Computed values

1. 4H-SiC [P63mc], B on C's site next to O on C's site, 4H polytype, charge +1, Cs symmetry, atom: the defect's O, with 4 Si as neighbours: r2SCAN meta-GGA Einstein frequency along the stiffest axis (all other atoms fixed) 442 cm⁻¹, second-highest vibrational wavenumber from the single-atom partial Hessian (all other atoms frozen) 415 cm⁻¹, single-atom vibrational frequency in the softest direction with all other atoms frozen 363 cm⁻¹